Calculated properties

The (110) facet of tetragonal rhodium zinc germanide (Rh2ZnGe) (space group P4/mmm) (thickness t = 4.2 Å) was studied in PBEsol, where its density of states within about 0.2 eV of the Fermi level equals 0.673 states/eV per atom. The (110) facet of CrB-type YGe (thickness t = 7.9 Å) was studied in r2SCAN+D3(BJ), where its density of states within about 0.2 eV of the Fermi level equals 0.800 states/eV per atom. The (11-20) facet of hexagonal tantalum tungsten molybdenum nitride (TaW2MoN4) (space group P-6m2) (thickness t = 4.3 Å) was studied in PBEsol, where its density of states within about 0.2 eV of the Fermi level equals 0.518 states/eV per atom. A (110)-oriented film of Ca-La-Zn-In compound CaLaZnIn (~8 Å thick, outermost Ca replaced by Ba) was studied in GAM (remark: doubtful), where its density of states within about 0.2 eV of the Fermi level equals 0.833 states/eV per atom. Within HSE12+SOC, the (110) facet of tetragonal Ta-Rh compound Ta4Rh (space group I4/m) (thickness t = 5.0 Å) is found to have a density of states within about 0.2 eV of the Fermi level of 0.957 states/eV per atom. The (101) surface of La4YSn3 (space group I4/mcm) (5.6 Å film) was studied in HSE06, where its density of states within about 0.2 eV of the Fermi level equals 0.736 states/eV per atom. Within PBEsol, a (110)-oriented film of ScSbSe (~11 Å thick, indexed on the ordered crystal's axes, outermost Sc replaced by Al) is found to have a density of states within about 0.2 eV of the Fermi level of 0.500 states/eV per atom. Within PBEsol, the (010) facet of monoclinic Au-Ag-Sn compound Au6Ag5Sn (space group C2/m) (thickness t = 8.7 Å) is found to have a density of states within about 0.2 eV of the Fermi level of 0.321 states/eV per atom. tetragonal Y-Sc-Ir compound Y3ScIr4 (space group P4/mmm) was studied in LDA (remark: doubtful), where its density of states within about 0.2 eV of the Fermi level equals 0.352 states/eV per atom. The (001) facet of monoclinic Ag-Cu compound AgCu (space group P21/m) (thickness t = 17.9 Å) was studied in PBEsol, where its density of states within about 0.2 eV of the Fermi level equals 0.279 states/eV per atom. Within MS-B86bl, the (110) facet of tetragonal Zr-Au compound Zr3Au (space group P4/mmm) (thickness t = 9.0 Å) is found to have a density of states within about 0.2 eV of the Fermi level of 1.322 states/eV per atom. Within HSE06, the (10-10) facet of hexagonal titanium molybdenum silicide (TiMoSi) (space group P-62m) (thickness t = 17.8 Å) is found to have a density of states within about 0.2 eV of the Fermi level of 0.502 states/eV per atom. Within LDA, a sheet of Ta2W3S8Se2 (space group Cm) (2 layers) is found to have a density of states within about 0.2 eV of the Fermi level of 0.263 states/eV per atom. The (110) facet of tetragonal Ru-Zn compound RuZn4 (space group I4/m) (thickness t = 17.7 Å) was studied in rev-vdW-DF2, where its density of states within about 0.2 eV of the Fermi level equals 0.370 states/eV per atom. The (001) facet of tetragonal Sc-Ru-Sn compound ScRu4Sn6 (space group I-42m) (thickness t = 9.8 Å) was studied in LDA, where its density of states within about 0.2 eV of the Fermi level equals 0.711 states/eV per atom. Within BEEF-vdW, the (001) facet of orthorhombic titanium molybdenum carbide (Ti3MoC3) (space group Cmcm) (thickness t = 6.4 Å) is found to have a density of states within about 0.2 eV of the Fermi level of 0.402 states/eV per atom. Within r²SCAN, the (100) surface of BaAg2Ge2 (space group I4/mmm) (9.1 Å film) is found to have a density of states within about 0.2 eV of the Fermi level of 0.418 states/eV per atom. Within HSE06, tetragonal Zr-Nb-Au compound Zr2NbAu (space group P4/mmm) is found to have a density of states within about 0.2 eV of the Fermi level of 0.813 states/eV per atom and a mean Fermi velocity of 4.725 10⁵ m/s. The (11-20) surface of TaVCrC2 (space group R3m) (4.5 Å film) was studied in r²SCAN, where its density of states within about 0.2 eV of the Fermi level equals 0.585 states/eV per atom. The (100) facet of paramontroseite VO2 (thickness t = 9.3 Å) was studied in WC, where its density of states within about 0.2 eV of the Fermi level equals 0.399 states/eV per atom, its spin polarisation near the Fermi level equals 99.61 % and its largest spin moment on one atom equals 1.186 μB. The (010) surface of NiCuAl (space group Cmcm) (11.7 Å film) was studied in N12 (remark: doubtful), where its density of states within about 0.2 eV of the Fermi level equals 0.487 states/eV per atom. Within BEEF-vdW, the (100) facet of tetragonal Sc4AsS3 (space group I4/mmm) (thickness t = 13.1 Å) (remark: doubtful) is found to have a density of states within about 0.2 eV of the Fermi level of 0.605 states/eV per atom. Within PBEsol, the (110) facet of Heusler TiPd2Al (thickness t = 15.3 Å) is found to have a density of states within about 0.2 eV of the Fermi level of 0.749 states/eV per atom. The (10-10) facet of hexagonal Ti-Nb-Zn compound TiNb2Zn6 (space group P6/mmm) (thickness t = 6.3 Å) was studied in TM, where its density of states within about 0.2 eV of the Fermi level equals 0.984 states/eV per atom.